Simulation summary

formula  space group  system  method  result
cubic indium monophosphide  #216  vacancy-Si pair (V_In–Si_In), charge -1, C1 symmetry, local vibrational mode: the 4th highest of 7, mostly of atoms other than the defect's Si, in a phonon gap  DFT-r2SCAN  higher of the kinetic energy distribution (KED) fractions for the 2 phosphorus atoms 2.34 Å from the defect's silicon 0.38; kinetic energy distribution (KED) fraction for one phosphorus atom 2.32 Å from the defect's silicon 0.23; lower of the kinetic energy distribution (KED) fractions for the 2 phosphorus atoms 2.34 Å from the defect's silicon 0.19
wurtzite gallium mononitride  #186  N-B pair (Nᵢ–B_Ga), charge +2, Cs symmetry, local vibrational mode: the 8th highest of 11, mostly of atoms other than the defect's N and B, in a phonon gap  DFT-r2SCAN  fraction of the mode's kinetic energy on an N atom 1.40 Å from the defect N (larger fraction of 2 such atoms) 0.34; kinetic energy distribution (KED) fraction of the mode for N at 1.40 Å from the defect N (lower-share atom of 2) 0.34; fractional contribution to the kinetic energy of the mode from one nitrogen atom located 1.46 Å from the defect boron 0.08; mode kinetic energy fraction on the defect N 0.08